First-principles data

MnNi2Zn4 [R-3m] / r²SCAN (remark: without LO-TO splitting) / highest optical phonon frequency at Γ: 257 cm-1
Li₂Nb₂Se₃S [P3m1], -3% [11-20] uniaxial strain / HSE06 (remark: without LO-TO splitting) / highest optical phonon frequency at Γ: 430 cm-1
β-tungsten / HSE06 (remark: without LO-TO splitting) / highest optical phonon frequency at Γ: 249 cm-1
ordered AlP₀.₅Sb₀.₅ [P3m1], +3% (0001) biaxial strain, out-of-plane dimension fixed / PET-OMAD-S (machine-learned potential) (remark: without LO-TO splitting) / highest optical phonon frequency at Γ: 382 cm-1